* NiAl on ZnTe(110): r2SCAN interfacial energy σ 1.38 J/m²
* ZrVSi on aluminum phosphide (001): r2SCAN interfacial energy σ 0.28 J/m²